Calculations on an O atom (bonded to 3 In and 1 Ga; 3.47 Å from the defect) at an O vacancy holding two H (charge +2; as one H on metal and a hydroxyl; the missing O was bonded to 2 In, 1 Ga and 1 Zn; nearest metals In at 2.0 Å, Zn at 2.1 Å, Ga at 2.3 Å, In at 2.8 Å and Zn at 3.2 Å) in amorphous InGaZnO4 with r2SCAN meta-GGA (remark: such values missed their lab check; a learned potential made the glass; the sign means little, as η is near 1) yield a C_Q (e²qQ/h) of ¹⁷O of -1.52 MHz and an asymmetry parameter η of the electric field gradient tensor of 0.93.